First-principles data

We ran r2SCAN on an ordered substitutional alloy with Se occupying 1/16 of the Cu sites in Cu (copper) (Fm-3m, no. 225) (Cu15Se cell with Im-3m symmetry, no net charge) and found that its mean a-axis lattice parameter in terms of the host cell is 3.624 Å.